Calculated properties

## alpha-Al2O3 (R-3c), C on O's site next to interstitial Cu, charge 0, spin 1/2, about C1 symmetry, nucleus: O with 4 Al at 1.92 to 2.07 Å and 1 Cu at 2.05 Å, 2.05 Å from the atom with the most spin
DD-PBE0 on HSE06 geometries results
isotropic ¹⁷O hyperfine coupling a: -36.9 MHz
axial ¹⁷O hyperfine coupling b (A∥ = a + 2b): -7.33 MHz
quadrupole coupling eQVzz/h of ¹⁷O: 1.79 MHz
net spin on the atom (in its Voronoi cell): 0.039 electrons